Calculated properties

Task: estimate the r2SCAN meta-GGA result for a tellurium atom occupying a phosphorus lattice site (Te<sub>P</sub>) in tetragonal tantalum monophosphide (space group #109) (1 in 18) (remark: doubtful: the k-mesh, or the interpolation on it, may be too coarse).
Answer: lattice constant c 11.48 Å

Q: What does r2SCAN meta-GGA give for a chlorine atom occupying a nitrogen lattice site (Cl<sub>N</sub>) in tetragonal CuPN<sub>2</sub> (space group #122) (1 in 16)?
A: The lattice constant c is 7.962 Å, the mean distance from the doped site to its 2 nearest neighbours is 2.170 Å and the change in volume per atom is 5.889 %.

Task: estimate the HSE06 hybrid DFT result for orthorhombic AgAlSTe (space group #24) (remark: doubtful: two programs disagree under PBEsol).
Answer: lattice constant c 11.07 Å

Task: estimate the HSE06 hybrid DFT result for a phosphorus atom occupying an oxygen lattice site (P<sub>O</sub>) (next to 4 La) in rhombohedral La<sub>6</sub>MoO<sub>12</sub> (space group #148) (1 in 24).
Answer: lattice constant c 10.12 Å, mean distance from the doped site to its 4 nearest neighbours 2.888 Å and change in volume per atom 7.560 %